{"formula": "freestanding Hf0.5Zr0.5O2 membrane with (001) faces and 6 cation layers, derived from the polar oIII polymorph (Pca2_1)", "case": "P ∥ c, Hf/Zr layer-ordered, 1×2 supercell, passivated by 2 OH⁻ on the +P face and 2 H⁺ on the −P face, 2 Ga_Hf + 1 V_O per 53 Å², dopants in the central layers", "xc": "r²SCAN+rVV10", "remark": "not checked against measurements; the doped film is only metastable; includes a lasting rearrangement of the host", "site-averaged gallium effective coordination number": 4.45, "average bond length d_avg at the Ga site [Å]": 1.938, "mean QTAIM charge of Ga [e]": 1.94, "minimum Ga–Ga separation [Å]": 3.40, "separation of the closest Ga–V_O pair [Å]": 2.27, "average change in the vectors between bonded atoms far from any dopant [Å]": 0.14}